Crystal & Symmetry & Case & Method & Result \\
\hline
MgCo$_{6}$P$_{4}$ & P-6m2 & uniaxially strained by -1% along [0001] & PBEsol & density of states within about 0.4 eV of the Fermi level 0.571 states/eV per atom; energy relative to the unstrained cell 0.678 meV/atom; uniaxial stress, positive in tension -2.282 GPa \\
Hf$_{2}$ZrTi$_{2}$N$_{5}$ & R-3m & uniaxially strained by -1.5% along [0001] & MACE-MPA-0 (machine-learned potential) & volume 10.9 Å³/atom \\